DFT results

We ran PET-MAD-S 1.6 (machine-learned potential) on Rb2KBr3 (P-3m1) and found that its energy of formation is -2.10 eV per atom. We ran HSE06 hybrid DFT on rhombohedral ZrNb4 (R-3m) and found that its energy of formation is 0.08 eV per atom. When TiAgZnAl (Pmmm) is calculated with DFT (PBEsol), the energy of formation is -0.21 eV per atom. When rhombohedral SrZn2Ga (R-3m) is calculated with r2SCAN meta-GGA, the energy of formation is -0.28 eV per atom. We ran r2SCAN meta-GGA on HfPt2Se4Te2 (P-3m1) (remark: doubtful: it includes the strain energy of another functional's geometry) and found that its energy of formation is -0.79 eV per atom. When rhombohedral HgHfBr6 (R-3) is calculated with SevenNet-0+D3(BJ) (machine-learned potential), the energy of formation is -1.27 eV per atom. We ran r2SCAN meta-GGA on orthorhombic ScRhCuAu (Pmmm) and found that its energy of formation is -0.65 eV per atom. We ran r2SCAN meta-GGA on tetragonal Ti2Ru3Al (P4/mmm) and found that its energy of formation is -0.85 eV per atom. We ran DFT (PBEsol) on tetragonal Li2ZnGeSe4 (I-42m) and found that its energy of formation is -0.74 eV per atom. We ran PET-OMAD-S (machine-learned potential) on rhombohedral Li3NbSe3Te (R3m) and found that its energy of formation is -0.87 eV per atom. When tetragonal Co2CuSi2 (P4/mbm) is calculated with SCAN+rVV10 (remark: doubtful: it includes the strain energy of another functional's geometry), the energy of formation is -0.37 eV per atom. When BeTe (F-43m) is calculated with RPA@r2SCAN, the energy of formation is -0.56 eV per atom. We ran r2SCAN+rVV10 on TiTaS3Se (P3m1) and found that its energy of formation is -1.35 eV per atom. When cubic V6AlSn (Pm-3) is calculated with HSE06 hybrid DFT (remark: doubtful: it includes the strain energy of another functional's geometry), the energy of formation is -0.13 eV per atom. We ran PET-OMat-S (machine-learned potential) on NbW2 (Cmme) and found that its energy of formation is -0.02 eV per atom. When orthorhombic BaSrMgAs2 (Cmc2_1) is calculated with DFT-LDA, the energy of formation is -1.22 eV per atom.